Hf$_{3}$N (#182), (11-20) surface, 11.0 Å slab by DFT-r2SCAN → surface energy 2.80 J m-2
Ga$_{2}$Sn$_{2}$Bi (#127), (100) surface, 12.8 Å slab by r²SCAN+SOC (remark: doubtful: it includes the strain energy of another functional's geometry) → surface energy 0.38 J m-2
Pb$_{4}$SnTe$_{5}$ (#71), (100) surface, 6.8 Å slab by SevenNet-l3i5 (machine-learned potential) → surface energy 0.41 J m-2
Y$_{2}$PtIn (#123), (110) surface, 5.0 Å slab by PET-OMat-S (machine-learned potential) → surface energy 0.84 J m-2
Ba$_{4}$Ag$_{2}$O (#11), (100) surface, 14.6 Å slab by r²SCAN+rVV10 (remark: doubtful: it includes the strain energy of another functional's geometry) → surface energy 0.61 J m-2
LaYGa$_{2}$Al$_{2}$ (#164), (11-20) surface, 6.4 Å slab by DFT-r2SCAN → surface energy 1.35 J m-2
LaTiAlGe$_{2}$ (#119), (100) surface, 8.1 Å slab by DFT (LDA) (remark: doubtful: it includes the strain energy of another functional's geometry) → surface energy 1.56 J m-2
Cs$_{2}$GeI$_{4}$ (#139), (100) surface, 8.7 Å slab by PET-OMat-S+D3(BJ) (machine-learned potential) → surface energy 0.19 J m-2
Hf$_{3}$Sb (#82), (110) surface, 15.7 Å slab by PET-OMat-S (machine-learned potential) → surface energy 1.28 J m-2
rutile PbO$_{2}$, (110) surface, 10.6 Å slab by DFT-PBEsol → surface energy 0.74 J m-2
BaSi$_{2}$ (#191), (10-11) surface, 17.3 Å slab by DFT-HSE06 (remark: doubtful: it includes the strain energy of another functional's geometry) → surface energy 0.25 J m-2
Np$_{2}$Pd$_{2}$In (#127), (100) surface, 3.8 Å slab by PET-OMat-S (machine-learned potential) (remark: not the ground state) → surface energy 1.16 J m-2
YNbAsO (#129), (100) surface, 9.8 Å slab by DFT (LDA) (remark: doubtful: it includes the strain energy of another functional's geometry) → surface energy 1.76 J m-2
TiWSi (#62), (100) surface, 10.0 Å slab by r²SCAN+SOC → surface energy 3.27 J m-2
BaGa$_{3}$Al (#107), (100) surface, 11.4 Å slab by WC (remark: doubtful: it includes the strain energy of another functional's geometry) → surface energy 0.81 J m-2
K$_{2}$RuBr$_{6}$ (#12), (110) surface, 11.7 Å slab by DFT-HSE06 → surface energy 0.05 J m-2
Nb$_{3}$N$_{2}$ (#167), (10-11) surface, 8.7 Å slab by mBEEF (remark: doubtful: it includes the strain energy of another functional's geometry) → surface energy 2.19 J m-2
ordered AlP$_{0.5}$As$_{0.25}$Sb$_{0.25}$ (#156), (11-20) surface, 4.0 Å slab by MACE-MPA-0 (machine-learned potential) → surface energy 0.52 J m-2
Sc$_{5}$AlN$_{6}$ (#65), (010) surface, 13.2 Å slab by DFT-PBEsol → surface energy 1.21 J m-2
ordered CaSnAs$_{0.5}$P$_{0.5}$ (#99), (110) surface, 11.8 Å slab by BEEF-vdW (remark: doubtful: it includes the strain energy of another functional's geometry) → surface energy 0.45 J m-2
Y$_{3}$ScAg$_{2}$ (#123), (101) surface, 13.6 Å slab by mBEEF (remark: doubtful: it includes the strain energy of another functional's geometry) → surface energy 1.09 J m-2
SmFeO$_{3}$ (#62), (100) surface, 10.6 Å slab by SevenNet-0 (machine-learned potential) → surface energy 1.04 J m-2
Sr$_{5}$Ga$_{2}$ (#15), (001) surface, 8.1 Å slab by DFT-r2SCAN → surface energy 0.57 J m-2
LiBeN (#14), (001) surface, 9.4 Å slab by HISS (remark: doubtful: it includes the strain energy of another functional's geometry) → surface energy 2.78 J m-2
Si4C3Ge (Pmn21), (100) surface, 8.0 Å film by DFT-PBEsol → surface energy 1.53 J m-2
ordered Mg$_{0.5}$Cd$_{0.5}$Te (#26), (110) surface, 4.0 Å slab by DFT-PBEsol → surface energy 0.26 J m-2
Sc4FeTe (C2/c), (001) surface, 7.6 Å film by DFT-PBEsol → surface energy 1.30 J m-2
Y$_{4}$SeS$_{2}$ (#166), (10-11) surface, 13.3 Å slab by DFT-PBEsol → surface energy 1.21 J m-2
CoNi$_{2}$Te$_{2}$ (#72), (010) surface, 10.4 Å slab by DFT-r2SCAN → surface energy 0.36 J m-2
HfAuIn (#187), (11-20) surface, 4.7 Å slab by DFT-PBEsol → surface energy 1.21 J m-2
ordered InAs$_{0.25}$Sb$_{0.75}$ (#12), (010) surface, 4.2 Å slab by DFT (LDA) (remark: doubtful: it includes the strain energy of another functional's geometry) → surface energy 0.51 J m-2
ordered TaW$_{0.5}$Mo$_{0.5}$P$_{2}$ (#187), (11-20) surface, 8.1 Å slab by HISS (remark: doubtful: it includes the strain energy of another functional's geometry) → surface energy 2.81 J m-2